[r2SCAN] silicon dangling bond (three carbon neighbors) with added hydrogen near the interface between SiO2 and the (1-100) face of 4H-SiC, 4H-SiC side, 0.4 Å from interface no. 2 (remark: one site in one model; a lower structure may be missing; the same calculation in HSE06 missed its lab check): binding energy (positive if bound) relative to interstitial H 2.9 Å into the 4H-SiC (Fermi level at the VBM of 4H-SiC) = 0.27 eV, binding energy (positive if bound) relative to interstitial H 2.9 Å into the 4H-SiC (Fermi level at mid-gap of 4H-SiC) = 2.87 eV, binding energy (positive if bound) relative to interstitial H 2.9 Å into the 4H-SiC (Fermi level at the CBM of 4H-SiC) = 2.53 eV